Simulation summary

transition-state theory on optB88-vdW//r2SCAN+rVV10 (no better than guessing on published processes) gives the initial uptake of (diisopropylamino)silane after the inhibitor aniline (100 Pa; a full layer wherever it stays) on bare ruthenium(0001) versus amorphous SiO₂, OH coverage 4.1 nm⁻² (10 Pa precursor partial pressure) (remark: r2SCAN+rVV10 missed its lab check on sticking probabilities; first steps on ideal surfaces, not a film's selectivity; one patch of a glass that a learned potential made; the reference surface relaxed to a lower form; the slab has a lower form; this approach missed its lab check on selectivity; uptake on Ru(0001) may be too high) a lg of the substrate-to-substrate uptake rate ratio, Ru(0001) divided by SiO₂, T = 150 °C of 0.0, a lg of the substrate-to-substrate uptake rate ratio, Ru(0001) divided by SiO₂, T = 250 °C of 0.0 and a lg of the substrate-to-substrate uptake rate ratio, Ru(0001) divided by SiO₂, T = 350 °C of 0.1.